Crystal & Method & rms radius r$_{rms}$ [nm] \\
\hline
Al-doped Si (2×10¹³ cm⁻³) under +0.4% strain & effective-mass theory with HSE06 parameters & 2.53 \\